Within GGA-PBEsol, interstitial-site C at the 22° asymmetric boundary joining (10 -9 -1 7) and (5 -11 6 7) grain surfaces in Ru (hcp) (site ranked 42 of 101 by stability with a machine-learned interatomic potential (1 = most stable), 0.84 solute atoms/nm²) (remark: not checked against measurements; the solute changed the boundary's structure) is found to have a ΔE_seg (reference: solute at its most stable site in bulk Ru, negative = favourable) of -0.76 eV.